Computed values

Task: estimate the DFT-r2SCAN result for NiCu$_2$Pt$_5$ [No. 166] (remark: doubtful: it includes the strain energy of another functional's geometry).
Answer: ΔE$_f$ -0.03 eV per atom

Task: estimate the AM05 result for AlPS$_2$Se$_2$ [No. 1].
Answer: ΔE$_f$ -0.44 eV per atom

Task: estimate the DFT (LDA) result for CaV$_2$O$_6$ (calcium metavanadate) [No. 162] (remark: doubtful: it includes the strain energy of another functional's geometry).
Answer: ΔE$_f$ -2.85 eV per atom
Experimentally, CaV2O6 (C2/m) has a formation enthalpy of -2329.3 kJ/mol (single crystal, 298 K).

Task: estimate the SevenNet-l3i5 (machine-learned potential) result for In$_2$BiYO$_6$ [No. 187].
Answer: ΔE$_f$ -1.95 eV per atom